calcite-type vanadium borate (bands: r2scan, kelvin: 600) was studied in r2SCAN+DMFT on the frontier bands at 600 K, paramagnetic, where its paramagnet's gap by DMFT on the frontier bands equals 2.9 eV and its paramagnet's lasting local moment along one axis by DMFT on the frontier bands equals 2 μB.